Task: estimate the HSEsol result for a V(Cd)^× center (next to 2 F and 4 O) in monoclinic Cd5B3O9F (Cm, No. 8) (supercell of 36 atoms).
Answer: computed widest gap near the Fermi level 2.757 eV, computed gap between filled and empty levels 0.089 eV, net spin moment of the cell 2 μB and largest spin moment on one atom 0.379 μB

Task: estimate the SevenNet-l3i5 (machine-learned potential) result for monoclinic Mg2Pd5Ag3Au2 (Cm, No. 8).
Answer: formation energy -0.33 eV per atom

Task: estimate the DFT (PBEsol) result for the (010) facet of monoclinic In2B2As3Sb (Cm, No. 8) (slab thickness = 5.6 Å).
Answer: work function 4.94 eV

Q: What does HSE06 hybrid DFT give for cubic RuRh3 (Pm-3m, No. 221)?
A: The computed band gap is 0.00 eV.